DFT results

Formula  Symmetry  Method  Alloy formation enthalpy from the C2/m parent compounds Ba4SiBr4 and Ba4GeBr4 [meV atom⁻¹]
Ba8SiGeBr8  P-1  PBEsol  -0.012